a collision-limit estimate on PBE0-D3(BJ) gives the gas-phase reaction GeHEt3 → GeEt3 + H (remark: not checked against measurements) a log10 of an upper bound on the high-pressure rate constant in s⁻¹ (200 °C) of -21.0, a log10 of an upper bound on the high-pressure rate constant in s⁻¹ (300 °C) of -14.4 and a log10 of an upper bound on the high-pressure rate constant in s⁻¹ (400 °C) of -9.7.
a collision-limit estimate on ωB97M-V//PBE0-D3(BJ) gives the gas-phase reaction V(iPr)Cl3 → VCl3 + iPr (remark: not checked against measurements; unsure, as CCSD(T) disagrees) a log10 of an upper bound on the high-pressure rate constant in s⁻¹ (200 °C) of 3.0, a log10 of an upper bound on the high-pressure rate constant in s⁻¹ (300 °C) of 5.8 and a log10 of an upper bound on the high-pressure rate constant in s⁻¹ (400 °C) of 7.8.